DFT results

Compound, Symmetry, Case, Theory, Result, measured
tetragonal BaCaZnN2 (barium calcium zinc nitride), "I4mm, no. 107", -, AM05, volume 19.4 Å³/atom, -
monoclinic silicon dioxide, "C2, no. 5", "Se_{Si} defect (site 4 of 4), 25% Se doping", LC-ωPBE, calculated maximum gap around the Fermi energy 11.74 eV; calculated HOMO-LUMO energy gap ΔEHL 11.74 eV, "undoped SiO2 (quartz, P3121): band gap 9.0 eV (approximate)"